First-principles data

Crystal & System & Functional & Remark & C 1s BE (vs. E_vac of the adsorbate-free surface, one-point calibration to experiment) [eV] \\
\hline
amorphous SiO2 with 4.1 Si-CH3 groups/nm² & C atom (bonded to 3 H and Al; one of 3 alike) of intact adsorbed AlMe3, at a coverage of 0.69/nm² & PBEsol ΔSCF on r2SCAN+rVV10 geometries & its lab check passed, but had no case like this; one small patch, and a learned potential made the glass; at best metastable, as a reacted form is lower & 287.68 \\